- InGaZnO4 (amorphous), O atom (neighbours Ga at 1.84 Å (which has 4 O), Ga at 1.87 Å (3 O), Zn at 1.94 Å (5 O); 3.18 Å from the defect) at an O vacancy holding one H (charge 0; as H on metal; the missing O was bonded to 1 Ga and 3 Zn; nearest metals Zn at 1.7 Å, Zn at 1.9 Å, Ga at 2.1 Å, Zn at 2.2 Å and In at 3.4 Å): DFT (r2SCAN) (remark: a learned potential made the glass; it may ionize in a larger cell; this form is never the stable one in HSE06) net s spin on the atom (in its PAW sphere) 0.005 electrons, net p spin on the atom (in its PAW sphere) 0.060 electrons